{"compound": "rhombohedral Al₈AsP₃Sb₄", "space_group": "R-3m", "method": "HSE", "remark": "doubtful: it includes the strain energy of another functional's geometry", "mixing energy relative to Al₂AsSb and Al₂PSb in the R-3m structure [meV/atom]": 2.756}